Simulation summary

Q: What does HSE06 hybrid DFT give for a Li_Mg center (site 1 of 2) in Mg3Pt12Ag intermetallic in P4/mmm (1-in-6 replacement)?
A: The DOS within ~0.4 eV of E_F is 0.607 states/eV per atom.

Q: What does vdW-DF-C09 give for P substituting for S in Ag3SF2 in C2/m (1 in 5)?
A: The DOS within ~0.4 eV of E_F is 0.242 states/eV per atom.

Q: What does HISS give for a freestanding sheet of palladium tin selenide PdSnSe4 in C2/m (1 ML)?
A: The CBM depth below vacuum is 5.1 eV.

Task: estimate the r2SCAN+SOC result for a neutral Vac_C center (next to 3 Hf and 3 V) in hafnium vanadium aluminum carbide HfV3Al2C2 in P3m1 (32-atom supercell).
Answer: DOS within ~0.4 eV of E_F 0.582 states/eV per atom

Task: estimate the SevenNet-l3i5 (machine-learned potential) result for N substituting for O (site 1 of 7) in ThTa2O7 in C2/m (1 in 28).
Answer: ΔE_sub 4.3 eV

Q: What does HSE06 hybrid DFT give for a neutral V_Se center (site 2 of 2) in Y4CNSe2 in P2/m (32-site supercell, all Δμ = 0 relative to the elemental phases) (remark: doubtful: it includes the strain energy of another functional's geometry)?
A: The ΔE_f is 4.2 eV.

Q: What does HSE06+D3(BJ) give for a freestanding sheet of vanadium tin selenide V2Sn3Se10 in C2/m (1 ML)?
A: The total magnetic moment per atom is 0.1 μB/atom.

Task: estimate the GGA-PBEsol result for the scandium indium aluminum nitride Sc2InAlN4 in P4/mmm.
Answer: elastic-constant Debye temperature T_D 749.4 K

Task: estimate the HSE03 result for a neutral Ga_i center in strontium silver gallium germanide Sr2AgGa3Ge4 in P-4m2 (30-atom supercell).
Answer: DOS within ~0.4 eV of E_F 0.251 states/eV per atom

Task: estimate the PET-MAD-S 1.6 (machine-learned potential) result for Cl substituting for Se (site 2 of 2) in Y8GaSe4S3 in R-3m (1 in 8).
Answer: ΔE_sub 0.9 eV

Task: estimate the r2SCAN meta-GGA result for a Pt_W center in barium tungsten oxide BaWO4 in C2/c (1-in-4 replacement).
Answer: ΔE_sub 11.1 eV

Task: estimate the mBEEF result for the lanthanum platinum germanide LaPtGe2 in Cmcm.
Answer: average volume per atom 21 Å3/atom

Q: What does r2SCAN meta-GGA give for the (100) facet of Ti3MoGa2 intermetallic in Cmmm (d_slab = 6.4 Å)?
A: The electron work function is 4.6 eV.

Q: What does GAM give for the (11-20) surface of InAl3As3Sb in P3m1 (4.2 Å film) (remark: doubtful: it includes the strain energy of another functional's geometry)?
A: The surface energy γ is 0.3 J m⁻².

Task: estimate the GGA-PBEsol result for a Pt_Ag center (next to 10 Ag and 2 Ni) in NiAg8 intermetallic in I4/mmm (1-in-24 replacement).
Answer: ΔE_sub -0.1 eV

Task: estimate the DFT-LDA result for a neutral V_Fe center in Fe3Sn7 intermetallic in Im-3m (40-atom supercell, Sn-rich conditions).
Answer: ΔE_f 0.4 eV

Task: estimate the HSE06 hybrid DFT result for the (001) surface of KGeTe3 in P-1 (13.0 Å film).
Answer: surface energy γ 0.2 J m⁻²

Task: estimate the PET-MAD-S 1.6 (machine-learned potential) result for Al6PAs3Sb2 in Pm.
Answer: enthalpy of formation -0.5 eV atom⁻¹

Q: What does r2SCAN+SOC give for a neutral V_Zr center (site 1 of 2) in zirconium zinc nitride Zr8ZnN4 in P-1 (26-site supercell, all Δμ = 0 relative to the elemental phases) (remark: doubtful: it includes the strain energy of another functional's geometry)?
A: The ΔE_f is 3.3 eV.

Task: estimate the PET-OMat-S (machine-learned potential) result for MnHfAs2 in P-3m1.
Answer: enthalpy of formation -0.6 eV atom⁻¹

Task: estimate the HSE12s result for BaPtGaSnGe in Aem2.
Answer: calculated VBM–CBM gap 0.0 eV

Q: What does GGA-PBEsol give for NiCu2Al3 intermetallic in P4/mmm?
A: The DOS within ~0.4 eV of E_F is 0.232 states/eV per atom.

Q: What does HSE06 hybrid DFT give for a neutral V_Ge center in ordered Sn0.5Ge0.5O2 in C2/m (36-site supercell, all Δμ = 0 relative to the elemental phases)?
A: The ΔE_f is 11.7 eV.

Task: estimate the r2SCAN meta-GGA result for BiPTe in Pnma.
Answer: DOS within ~0.4 eV of E_F 0.184 states/eV per atom

Task: estimate the rVV10 result for an O_N center in zinc lead titanium nitride ZnPbTi4N2 in P-6m2 (x_O = 12.5%).
Answer: DOS within ~0.4 eV of E_F 0.643 states/eV per atom

Q: What does HISS give for the (010) surface of IrPtGe2 in P21/m (5.5 Å film) (remark: doubtful: it includes the strain energy of another functional's geometry)?
A: The surface energy γ is 1.8 J m⁻².

Task: estimate the DFT-LDA result for the (110) surface of Ga2AlN3 in C2221 (12.7 Å film) (remark: doubtful: it includes the strain energy of another functional's geometry).
Answer: surface energy γ 3.7 J m⁻²

Q: What does HSE12 give for a neutral V_Pd center (6-fold site) in ZnPd7As2Te2 in I4/mmm (24-atom supercell)?
A: The DOS within ~0.4 eV of E_F is 0.350 states/eV per atom.

Task: estimate the HSE06 hybrid DFT result for a neutral Sb_Ti center in TiSbTe in C2/m (30-atom supercell).
Answer: DOS within ~0.4 eV of E_F 0.270 states/eV per atom

Q: What does PET-MAD-S 1.6+D3(BJ) (machine-learned potential) give for the magnesium sulfide MgS in P4_2/mnm?
A: The enthalpy of formation is -1.7 eV atom⁻¹.
Experiment gives MgS (Fm-3m) a formation enthalpy of -346 kJ/mol (298.15 K).

Q: What does HSE06 hybrid DFT give for a C_B center in platinum boride Pt3B in P6_322 (1-in-6 replacement) (remark: doubtful: it includes the strain energy of another functional's geometry)?
A: The ΔE_sub is 2.4 eV.

Task: estimate the vdW-DF3-opt1 result for the (100) facet of calcium magnesium selenide Ca2MgSe3 in Immm (d_slab = 8.1 Å).
Answer: ionization potential 4.8 eV